compound; symmetry; system; measured; theory; result
LiBH₄; Pnma; on the r2SCAN structure; -; RPA; cohesive energy 3.08 eV per atom
Cr3Si-type Nb₃Al; -; -; a = 5.18 Å (24.2 at.% Al); HSEsol; lattice constant a 5.128 Å